Simulation summary

With rSCAN, we obtain for a sheet of Sc3Sb2AsSe3Te6 (remark: doubtful: it includes the strain energy of another functional's geometry) an energy of mixing from ScSbSeTe2 and ScAsSeTe2 as such sheets of -2.924 meV/atom.